First-principles data

Formula; Case; Method; Remark; Vibrational zero-point term in the forward activation barrier for ¹H [eV]; Zero-point vibrational energy (ZPVE) correction to the forward barrier height, deuterium case [eV]; ZPE correction to the reverse activation energy (H) [eV]; ZPE correction to the reverse activation energy (D) [eV]; Zero-point energy correction to the reaction energy, with hydrogen [eV]; ZPE correction to ΔE_rxn with D in place of H [eV]
a regular Zn-O bond near the interface of amorphous SiO2 on amorphous InGaZnO4; 0.6 Å into the amorphous SiO2 from interface 1, total charge 0, reaction: Zn-O + HCl → Zn-Cl + H-O; DFT (r2SCAN); "one path at one site in one model; only H's modes are counted, with one too many at the saddle; not checked against measurements"; 0.056; 0.040; -0.038; -0.027; 0.094; 0.066
undercoordinated Si atom with three O neighbours near the interface in model 3 of SiO2 on Si(001); 3.6 Å into the amorphous SiO2 from interface 2, total charge 0, reaction: Si• + NH3 → Si-NH2 + H; DFT (r2SCAN); "one path at one site in one model; the bonds that change differ from those named; the products have a lower arrangement; only H's modes are counted; not checked against measurements"; -0.294; -0.208; 0.010; 0.007; -0.304; -0.215
a Ge dangling bond (backed by two Ge and one O) near the interface of GeO2 on Ge(001); 0.9 Å into the Ge from interface 1, total charge 0, reaction: Ge-H → bare Ge + H in a nearby bond; DFT (r2SCAN); "one path at one site in one model; more than one step, with one saddle converged; only H's modes are counted; not checked against measurements"; -0.068; -0.048; -0.040; -0.029; -0.028; -0.020
As dangling bond (back-bonded to two Ga and one In) near the Al2O3/In0.5Ga0.5As(110) interface; 1.1 Å into the In0.5Ga0.5As from interface 2, the lower (110) face of In0.5Ga0.5As against Al2O3, total charge 0, reaction: As• + H2 → As-H + H; DFT (r2SCAN); "one path at one site in one model; the released atom ends up bonded, not free; the products have a lower arrangement; only H's modes are counted, with one too many at the saddle; not checked against measurements"; -0.072; -0.051; -0.029; -0.020; -0.044; -0.031
regular Si-Si bond site in the near-interface region of SiO2 on (001)-oriented Si0.5Ge0.5 pseudomorphically strained to Si; 1.6 Å into the Si0.5Ge0.5 from interface 1, total charge 0, reaction: among the atoms of Si-Si + H2O, a step that breaks Si-Si and O-H and forms Si-O, Si-H and Si-O; DFT (r2SCAN); "one path at one site in one model; a more direct path may be much lower; only H's modes are counted; not checked against measurements"; -0.168; -0.119; -0.062; -0.044; -0.106; -0.075
O vacancy near the amorphous-Al2O3/bixbyite-In2O3(001) interface; 1.9 Å into the amorphous Al2O3 from interface 1, total charge +1, reaction: H in the O vacancy → the vacancy + H on a nearby anion; DFT (r2SCAN); "one path at one site in one model; only H's modes are counted; not checked against measurements"; -0.048; -0.034; -0.140; -0.099; 0.092; 0.065
N vacancy near the interface of Si3N4 on the polar faces of Al0.25Ga0.75N; 1.2 Å into the amorphous Si3N4 from interface 1, the metal face, (0001), of Al0.25Ga0.75N against Si3N4, total charge +1, reaction: the N vacancy + H2 → 2 H on its cations; DFT (r2SCAN); "one path at one site in one model; only H's modes are counted; not checked against measurements"; -0.040; -0.028; -0.089; -0.063; 0.049; 0.035
Ga DB (As_2O back-bonded) near Al2O3/GaAs(001) with Ga termination; 0.5 Å into the GaAs from interface 2, the lower cation-terminated (001) face of GaAs against Al2O3, total charge 0, reaction: Ga-H → bare Ga + H in a nearby bond; DFT (r2SCAN); "one path at one site in one model; only H's modes are counted; not checked against measurements"; -0.043; -0.031; -0.037; -0.026; -0.006; -0.004
O vacancy near the amorphous Al2O3/amorphous In3GaZn2O8 interface; 6.7 Å into the amorphous In3GaZn2O8 from interface 2, total charge 0, reaction: the O vacancy + H2 → 2 H on its cations; DFT (r2SCAN); "one path at one site in one model; an end point may not be fully relaxed; more than one step, with one saddle converged; the path dips below its start; only H's modes are counted; not checked against measurements"; -0.183; -0.130; -0.064; -0.045; -0.119; -0.084
silicon dangling bond with two N neighbors and one O neighbor, near the interface between Si(001) and Si4O5N2; 1.9 Å into the amorphous Si4O5N2 from interface 1, total charge 0, reaction: Si• + NH3 → Si-NH2 + H; DFT (r2SCAN); "one path at one site in one model; the bonds that change differ from those named; the released atom ends up bonded, not free; only H's modes are counted; not checked against measurements"; -0.223; -0.158; -0.087; -0.061; -0.137; -0.097
SiO2/Si0.75Ge0.25(001) strained to Si; Si dangling bond (backed by two Si and one Ge, a centre of the Pb family) near the interface, 0.9 Å into the Si0.75Ge0.25 from interface 1, total charge +1, reaction: Si-H + H in a bond of the channel → bare Si + H2; DFT (r2SCAN); "one path at one site in one model; the reactants have a lower arrangement; a lower spin state wasn't relaxed; only H's modes are counted; the same calculation in HSE06 missed its lab check"; -0.060; -0.042; -0.028; -0.020; -0.032; -0.023
an N vacancy near the interface of Si3N4 on the polar faces of GaN; 1.4 Å into the GaN from interface 1, the Ga face, (0001), of GaN against Si3N4, total charge +1, reaction: the N vacancy + H2 → 2 H on its cations; DFT (r2SCAN); "one path at one site in one model; the start is hardly a minimum; only H's modes are counted, with one too many at the saddle; not checked against measurements"; -0.027; -0.019; 0.030; 0.021; -0.057; -0.040